First-principles data

Formula & Space group & Case & Method & Remark & Result \\
\hline
romarchite (SnO) & - & N replacing O neighboring interstitial H, charge 0, C1 but nearly Cs symmetry, local vibrational mode: the 2nd highest of 4, a bend or wag of H across its bond to N & PBEsol at r²SCAN's lattice & - & ω_harm 992 cm-1 \\
gas-phase reaction of Ti(CH3CH(CH3)O)4 with HI to form Ti(CH3CH(CH3)O)3I and CH3CH(CH3)OH & - & - & ωB97M-V//ωB97X-D3(BJ) & this method missed its lab check on transition metals' reaction enthalpies & ΔH_r(T = 298 K) -19.4 kJ/mol; Gibbs free energy of reaction at 100 °C and 1 bar -32.2 kJ/mol; Gibbs free energy of reaction at 200 °C and 1 bar -36.2 kJ/mol; Gibbs free energy of reaction at 300 °C and 1 bar -40.1 kJ/mol; Gibbs free energy of reaction at 400 °C and 1 bar -44.0 kJ/mol \\
Si(100)-(2×1), with one H on each dimer atom & - & band of the Si-H stretch of SiH bonded to three Si (the highest in wavenumber of 3 such; one mode per cell) at the reacting site after the step Si-H* + Ir(acac)3 → Si-Ir(acac)2* + Hacac, 1.2 nm² cell & GGA-PBEsol & not checked against measurements; the product may have lower forms & integrated IR absorption intensity per cell, polarised along the surface normal 4.6 km/mol \\
O vacancy near the interface of nitrided SiO2 on 4H-SiC(11-20) & - & 2.6 Å deep in the a-SiO2 layer measured from interface 1, bonded to 2 Si & HSE & one site in one model; shallow levels aren't counted & lowest-energy charge state throughout the 4H-SiC gap 0.00 e \\
HfZrO4 & Pc & Al on Hf's site next to C on O's site, polar orthorhombic phase, Hf and Zr in alternate (001) planes, charge 0, spin 1/2, on the O site with 2 Hf and 1 Zr at a mean 2.11 Å, about C1 symmetry, nucleus: O with 1 Hf at 2.03 Å and 2 Zr at 2.04 to 2.13 Å, 3.06 Å from the atom with the most spin & HSE & - & isotropic ¹⁷O HFCC -10.1 MHz; axial component of the ¹⁷O hyperfine tensor, (A∥ − A_iso)/2 -1.95 MHz; C_Q(¹⁷O) -0.66 MHz; asymmetry parameter η 0.74; net spin within the atom's Voronoi cell 0.016 electrons; s-projected spin magnetization within the atom's PAW sphere 0.001 electrons \\
free-standing brookite TiO2(210) slab with 4 cation layers & - & reference cell for hkl: 9.2 × 5.4 × 5.1 Å, adsorbate loading per face: 7 H2O per 73 Å² & r²SCAN on r²SCAN+rVV10 geometries & the same calculation in r2SCAN+rVV10 missed its lab check & γ_surf (mean of both faces, relative to the crystal and free H2O at 0 K) -0.6 J/m2; ΔE_ads per H2O vs. the bare slab (exothermic if negative) -0.951 eV \\
4H-SiC & - & Mg replacing Si neighboring P replacing C, 4H polytype, charge 0, Cs but nearly C3v symmetry, local vibrational mode: the highest of 4, mostly of atoms other than the defect's Mg & r²SCAN & may lie within the host's longitudinal optical band & fraction of the mode's kinetic energy on a C atom 2.02 Å from the defect's Mg atom 0.35; fraction of the mode's kinetic energy on a C atom 2.03 Å from the defect's Mg atom 0.27 \\
interstitial O near the interfaces of the Hf0.5Zr0.5O2/SiO2 stack on Si(001) & - & 0.3 Å into the amorphous Hf0.5Zr0.5O2 from interface 2, the first interface of SiO2 with Hf0.5Zr0.5O2, bonded to 1 Hf + 1 O + 1 Zr at charge 0, bonded to 1 Si + 1 Zr at charge -2, Fermi level at the VBM of Si, against O2 molecules & HSE & one site in one model; not checked against measurements & formation energy of the defect with charge q = 0 1.29 eV \\
clean monoclinic HfO2(-111) slab & - & C atom (bonded to H, N and 2 C; one of 2 alike) of intact adsorbed SiH3(NiPr2), θ = 0.76 nm⁻² & HSE06 ΔSCF on r²SCAN+rVV10 geometries & not checked against measurements; at best metastable, as a reacted form is lower & core-level C 1s binding-energy shift (relative to C bonded to H, N and 2 C in gaseous SiH3(NiPr2)) -0.72 eV \\
aluminum nitride (AlN) & - & Mg replacing Al, overall spin moment 1 μB when the defect charge is 0, 0 μB when it is -1 & r²SCAN & such values missed their lab check & effective phonon energy ħΩ in charge state 0, along the 0/-1 configuration coordinate 45 meV; E_rel (q = -1, from the q = 0 geometry) 0.51 eV; Huang–Rhys factor in charge state -1, starting from the geometry of charge state 0 6.5; effective phonon energy ħΩ in charge state -1, along the 0/-1 configuration coordinate 65 meV; emission linewidth at 0 K for electron capture by the 0 charge state 0.52 eV \\
(100) surface of Si0.5Ge0.5 in the 2×1 reconstruction with one H at each end of every dimer & - & etch step (*Ge)(*Si)SiF2 + HF(g) + H2O(g) → (*Ge)SiF3 + *SiH + H2O(g) (HF breaking the Si-Si back bond, with H2O as the proton's relay; once the site has reacted with 1 HF), the Si atom with initial neighbours F 1.60 Å, F 1.61 Å, Si 2.35 Å, Ge 2.39 Å, cleaving its 2.35 Å bond, 1.22 nm² slab cell & r²SCAN+rVV10 & one random arrangement of the alloy & change in outward dipole moment per cell from the initial surface to the transition state 0.27 e Å; Hirshfeld charge at the saddle point on the F atom taking part in the reaction -0.20 e; Hirshfeld charge at the saddle point on the O atom taking part in the reaction -0.07 e; change in outward dipole moment per cell after the reaction step and removal of any gaseous product, relative to the surface before the step -0.07 e Å \\
gas-phase insertion reaction of SiF2 with CoCl2 giving Co(SiClF2)Cl & - & - & transition-state theory with Eckart tunneling on ωB97M-V//ωB97X-D3(BJ) & this method missed its lab check on rates; in ωB97M-V at 300 °C it's limited by collisions, so only an upper bound; overstated, as the saddle lies below the reactants; may be far slower at low pressure & base-10 logarithm of the high-pressure-limit probability of reaction per collision at 100 °C 0.0; base-10 logarithm of the high-pressure-limit probability of reaction per collision at 200 °C 0.0; base-10 logarithm of the high-pressure-limit probability of reaction per collision at 300 °C 0.0; base-10 logarithm of the high-pressure-limit probability of reaction per collision at 400 °C -0.1 \\
single H atom on free-standing 1L h-BN with a 5-7-7-5 Stone–Wales defect & - & the relaxed defect's two sides differ, and one is called the upper, at its deepest site & RPBE-D3(0) on r²SCAN+rVV10 geometries & bonds of the sheet break open; new bonds form within the sheet; the atom heals the defect & total spin moment M_s 1 Bohr magnetons \\
Si–Si bond-breaking reaction of HF2⁻ with SiH3-SiH3, a cluster model for silicon, in water & - & cluster-continuum, 1 added explicit waters, etchant at 1 M, addition–elimination via an adduct & ωB97M-V/C-PCM//B3LYP-D4 & this method missed its lab check; in ωB97M-V/SMD it lies below a neighboring minimum, so is no barrier from that side; the vibrations don't confirm a saddle; with so few waters the separated reactants lie too high, so the etchant seems too reactive & ΔG_TS1 relative to the sum of the isolated reactants (Si–F bond making, T = 25 °C) 58.9 kJ/mol \\
a-SiO2 (4.1 Si-CH3/nm²) & - & C atom (in a molecule with no bond to the surface; bonded to 3 H and N; one of 8 alike) of intact adsorbed Zr(NMe2)4, θ = 0.69 nm⁻² & r²SCAN ΔSCF on r²SCAN+rVV10 geometries & not checked against measurements; one small patch, and a learned potential made the glass & ΔBE C 1s vs. isolated Zr(NMe2)4 molecule (C bonded to 3 H and N, 8-atom average) -0.72 eV; initial-state part of the C 1s shift (relative to C bonded to 3 H and N in gaseous Zr(NMe2)4, a mean over 8 such atoms) -0.20 eV; core-hole screening (final-state) term of the C 1s binding energy shift w.r.t. C with 3 H and one N neighbors in gas-phase TDMAZ, a mean over 8 such atoms -0.52 eV \\
clean hexagonal La2O3(0001) & - & Cl atom (bonded to Si, and to La of the surface) of intact adsorbed SiMe3Cl, θ = 0.83 nm⁻² & r²SCAN+rVV10 & at best metastable, as a reacted form is lower & length of the Cl–Si bond 2.11 Å; r(Cl_ads–La_surf) 3.22 Å; height z (z = 0 at the top heavy atom of the adsorbate-free surface) 2.7 Å \\
amorphous In-Ga-O with In:Ga = 1:2 & - & O atom (bonded to 1 In and 2 Ga; 1.65 Å from the defect) at interstitial H (charge +1; as a hydroxyl; nearest metals Ga at 2.3 Å, Ga at 2.5 Å, Ga at 2.6 Å, In at 2.8 Å and In at 2.9 Å) & LAK on r²SCAN geometries & such values missed their lab check; a learned potential made the glass; the sign means little, as η is near 1 & ¹⁷O C_Q 3.21 MHz \\
HfO2 in the tetragonal P42/nmc structure with Nd replacing 6.25% of the cations, charge-balanced by vacancies on 1.56% of the O sites & - & coherent with the (111) plane of the polar phase at -2% biaxial strain, in its own most stable orientation, one SQS supercell (Hf30Nd2O63) & DFT-LDA & not checked against measurements; the tetragonal cell is distorted, and is tetragonal only on average & short lattice constant of the pseudocubic cell 5.024 Å; length of the middle pseudocubic axis 5.049 Å; longest pseudocubic axis 5.094 Å \\
amorphous In2O3 & - & O atom (of a hydroxyl; neighbours In at 2.22 Å (which has 6 O), In at 2.24 Å (4 O), In at 2.46 Å (6 O); H at 1.004 Å; 1.0 Å from the defect) at interstitial H (charge -1; as a hydroxyl; nearest metals In at 2.5 Å, In at 2.6 Å, In at 2.7 Å, In at 2.8 Å and In at 2.9 Å) & LAK ΔSCF on r²SCAN geometries & a learned potential made the glass; it may ionize in a larger cell; metals trap two of the electrons, and in HSE06 such forms are almost never as stable as charge +1; includes a lasting rearrangement of the glass; without the cell's charged background, about 0.2 eV higher per unit of positive charge & O 1s core-level shift (CLS) from the mean O binding energy in the pristine film 1.58 eV \\
hydroxylated α-Al2O3(0001), with 15.3 bridging OH per nm² & - & band of the O-H stretch of OH bonded to two Al (3 modes per cell) at the reacting site after the step O-H* + HfI4 → O-HfI3* + HI, 1.4 nm² cell & rev-vdW-DF2 & such values missed their lab check in r2SCAN+rVV10; the product may have lower forms & intensity-weighted mean harmonic frequency 3642 cm-1 \\
excess sulfur atom in a-WSi2 & - & in one cell, at the highest saddle of the easiest endless path, with nearby atoms Si 2.11, Si 2.12, Si 2.34, W 2.72 Å away, without zero-point energy & RPBE on rescaled r²SCAN geometries & not checked against measurements; for H in metallic glasses such barriers are mostly above the measured ones; a learned potential made the glass & per-atom permeation barrier with respect to gaseous triplet S2 2.69 eV \\
CH3CHC* → CH2CHC* + H* on the Al-terminated D0₂₃ ZrAl3(110) surface & - & - & optB88-vdW//rev-vdW-DF2 & not checked against measurements & energy of reaction with all species adsorbed separately 0.11 eV \\
bare Pt(111) & - & ordered monolayer of the phosphonic acid C10H6F17O3P (R-PO(OH)2 → RPO3* + H2, R = 1H,1H,2H,2H-perfluorodecyl), 3.75 molecules per nm², 1 per cell & optB88-vdW on rev-vdW-DF2 geometries & not checked against measurements & energy of reaction per attached molecule starting from the unfunctionalised substrate and the gas (negative if downhill) -1.03 eV \\
polar orthorhombic (Pca21) Hf0.5Zr0.5O2 & - & clamped to the polar phase's (011) plane at 0% biaxial strain, in its own lowest orientation, one quasi-random Hf16Zr16O64 cell & r²SCAN+rVV10 & not checked against measurements & short lattice constant of the pseudocubic cell 5.041 Å; length of the middle pseudocubic axis 5.064 Å; longest pseudocubic axis 5.250 Å \\
Ga in place of one Si atom 5.0 Å below the Si/Ti-terminated TiSi(210) surface & - & axes b < c < a & r²SCAN+rVV10 on rescaled rev-vdW-DF2 geometries & the same calculation in rev-vdW-DF2 missed its lab check on pure metals & reaction energy of Ga-for-Si substitution by GaH3 gas, with 3/2 H2(g) and solid Si as by-products -0.99 eV \\
GeTe & R3m & polar rhombohedral structure, in shear on (11-20) along [-1101], other stresses relaxed & r²SCAN & the structure may change to another form before the highest stress & lowest phonon frequency on a small supercell's q-grid at shear strain γ = 10.5% (zone-center acoustic modes omitted, negative for an unstable mode) 0.88 THz \\
SiCl on the Si-terminated (110) surface of Mo3Si precovered with 11.8 O/nm² & - & surface cell area 1.35 nm² & r²SCAN+rVV10//rev-vdW-DF2 & the same calculation in rev-vdW-DF2 missed its lab check on clean surfaces; the surface itself rearranges; the layer rearranges into a higher form than its reference, and a lower one may exist; an adsorbed state may be short-lived; the layer has a lower arrangement that the search missed & formation energy w.r.t. SiH4(g) + HCl(g) + H2(g) -0.92 eV \\
wurtzite GaN & P63mc & Mn on Ga's site next to interstitial Be, charge +2, spin 2, about Cs symmetry, nucleus: Ga with 4 N at 1.92 to 1.95 Å, 3.24 Å from the atom with the most spin, mean of 2 alike & r²SCAN on HSE06 geometries & - & net spin within the atom's Voronoi cell 0.014 electrons \\
Si2CN4 & Aea2 & Ba replacing Si & r²SCAN with HSE06 band edges & such peaks were too low in GaN & PL band maximum ħω_max for radiative capture of a CBM electron in charge state -1 2.62 eV \\
Hf0.5Zr0.5O2 + 6.25 at.% Al + 6.25 at.% Ta (cation basis), orthorhombic Pbca, antipolar & - & coherent with the (001) plane of the polar phase at +2% biaxial strain, in its own most stable orientation, one SQS supercell (Hf14Zr14Al2Ta2O64) & DFT-LDA & not checked against measurements & energy relative to the monoclinic film 75.9 meV per formula unit \\
2H-WSe2 & - & Cl replacing Se neighboring Ta replacing W, 2H polytype, at the measured lattice, charge 0, atom: Ta with 1 Cl at 2.50 Å and 5 Se at 2.54 to 2.56 Å, part of the defect & PBEsol ΔSCF on r²SCAN geometries & such values missed their lab check, which had only other elements; the frozen core may make Ta's shifts 10 to 20% too large & Ta 4f core-level shift with respect to Ta_W in the -1 charge state 0.64 eV \\
Ru2Al3 & I4/mmm & W on Ru's site, rich limits set by the pure elements or spontaneous vacancies, ignoring other compounds & r²SCAN & not checked against measurements & solution energy of W under Ru-rich conditions, relative to bulk W 2.52 eV; solution energy of W under Al-rich conditions, relative to bulk W 0.60 eV \\